Computed values

At the r2SCAN + SOC level, CoHfMgNi in F-43m shows an orbital moment per Co atom (M ∥ c) of 0.061 μB, an orbital moment per Ni atom (M ∥ c) of 0.033 μB, a m_orb(Co) for M ∥ a of 0.056 μB and a m_orb(Ni) for M ∥ a of 0.010 μB.

At the r²SCAN level, CaScSi2 in Amm2 shows an enthalpy of formation of -0.63 eV/atom.

At the r²SCAN level, Al2La3O9Sc in P-3m1 shows an electron mass m* in the basal (ab) plane of 0.67 m_0 and a conduction-band effective mass along c of 0.61 m_0.

According to r2SCAN+rVV10, SrAgSb in P63/mmc has a density of states at the Fermi level with spin-orbit coupling of 0.004 per eV per atom.